Calculated properties

Task: estimate the rVV10 result for a freestanding sheet of GeRhTe$_3$ (R$\bar{3}$) (1L).
Answer: EA 4.55 eV

Q: What does HSE12 give for a thin film exposing the (010) face of LuYO$_4$ (approximately 7 Å thick, indexed in the ordered unit cell, with La on the outermost Lu sites)?
A: The EA is 0.83 eV.

Q: What does r2SCAN give for the (010) surface of VO2 (P-1) (5.0 Å film)?
A: The EA is 5.06 eV.

Q: What does PBEsol give for a (010)-oriented surface of Ba$_2$HgAsSb (P2$_1$/m) (slab thickness = 4.7 Å)?
A: The EA is 2.63 eV.

Task: estimate the WC result for a (110)-oriented surface of LiTlSe$_2$ (I$\bar{4}$2d) (slab thickness = 6.3 Å).
Answer: EA 4.40 eV

Task: estimate the TASK result for a (010)-oriented surface of AgInSeTe (Cc) (slab thickness = 13.3 Å).
Answer: EA 3.88 eV

Task: estimate the r2SCAN result for a (110)-oriented surface of strontium tungstate (Cmc2$_1$) (slab thickness = 3.7 Å).
Answer: EA 1.40 eV

Task: estimate the PBEsol result for a (11$\bar{2}$0)-oriented surface of Cd$_4$SnS$_3$Te$_2$ (R3m) (slab thickness = 4.1 Å).
Answer: EA 3.42 eV

Task: estimate the HISS result for a freestanding sheet of CoC$_4$N$_2$H$_8$O$_4$ (C2/m) (2 layers thick).
Answer: EA 2.37 eV

Task: estimate the r2SCAN result for the (010) surface of In3AsS3 (Cm) (4.0 Å film) (remark: doubtful).
Answer: EA 4.22 eV

Task: estimate the r2SCAN+D3(BJ)-ATM result for a (11$\bar{2}$0)-oriented surface of ordered In$_{0.2}$Ga$_{0.8}$P$_{0.2}$As$_{0.8}$ (R3m) (slab thickness = 6.0 Å).
Answer: EA 4.70 eV

Q: What does GAM give for the (010) surface of K2PdF3Br (Amm2) (14.8 Å film)?
A: The EA is 3.87 eV.

Task: estimate the PBEsol result for a (11$\bar{2}$0)-oriented surface of ordered Ga$_{0.6}$Al$_{0.4}$P$_{0.4}$Sb$_{0.6}$ (R3m) (slab thickness = 6.2 Å).
Answer: EA 4.91 eV

Q: What does HISS give for a (010)-oriented surface of strontium iron niobate (P2$_1$/c) (slab thickness = 5.6 Å) (remark: not the ground state)?
A: The EA is 1.71 eV.

Task: estimate the HSEsol result for a (11$\bar{2}$0)-oriented surface of rubidium nickel tribromide (P6$_3$/mmc) (slab thickness = 14.5 Å) (remark: not the ground state).
Answer: EA 3.79 eV

Q: What does r2SCAN+D4 give for a freestanding sheet of phosphorus?
A: The EA is 4.14 eV.

Task: estimate the HSE06 result for the (11-20) surface of rhombohedral BaBiO3 (R-3) (12.4 Å film).
Answer: EA 3.68 eV

Task: estimate the PBEsol+SOC result for a (010)-oriented surface of gadolinium tantalate (P2/c) (slab thickness = 10.9 Å).
Answer: EA 4.31 eV

Task: estimate the HSE06 result for the (110) surface of PbCO2Cl (C2/m) (4.1 Å film).
Answer: EA 3.14 eV

Q: What does r2SCAN give for a (010)-oriented surface of cobalt phosphosulfide (P2$_1$/c) (slab thickness = 13.4 Å)?
A: The EA is 4.86 eV.

Q: What does LDA give for a (110)-oriented surface of ordered SnS$_{0.2}$Se$_{0.8}$ (C2/m) (slab thickness = 7.9 Å)?
A: The EA is 3.99 eV.

Task: estimate the SOGGA result for a (11$\bar{2}$0)-oriented surface of Y$_2$AuCuSi$_2$ (P$\bar{6}$m2) (slab thickness = 4.2 Å).
Answer: EA 3.75 eV

Task: estimate the SG4 result for a freestanding sheet of Bi$_2$Sb$_2$Ga$_2$Te$_9$ (C2/m) (1L).
Answer: EA 4.45 eV

Task: estimate the HSE06 result for the (100) surface of CdHgZnS3 (P21) (18.1 Å film).
Answer: EA 4.26 eV